| formula | symmetry | functional | computed band-gap energy (incl. SOC) [eV] |
|---|---|---|---|
| Sn₄Ti₈ON₃ | No. 164 | r²SCAN | 0.00 |
| Sr2CaPd2Pt7 | R-3m | r²SCAN | 0.00 |
| RhGeSb | No. 14 | HSE | 0.00 |
| HfCrGa2 | Pnma | r²SCAN | 0.00 |
| SnAgLa₃ | No. 12 | r²SCAN | 0.00 |
| Bi₂AlTi₈ | No. 12 | r²SCAN | 0.00 |
| PtPdNi₃ | No. 12 | r²SCAN | 0.00 |
| Fe2RuPt9 | P4/mmm | r²SCAN | 0.00 |
| SnPdSe₄ | No. 10 | HSE | 0.00 |
| Bi₂La₆TeSe₃ | No. 12 | HSE | 0.00 |
| Na₅CmO₄ | No. 71 | r²SCAN | 1.00 |
| Ir₅CrMg₂B₂ | No. 127 | r²SCAN | 0.00 |